Calculated properties

substitutional Sb on Si sites at the (011) twin boundary of C54-TiSi2 (solute coverage of one atom per 1.13 nm², a < b < c setting) was studied in RPBE (remark: not checked against measurements), where its energy of the solute at its most stable segregation site minus that on a substitutional site in bulk TiSi2 equals -0.13 eV.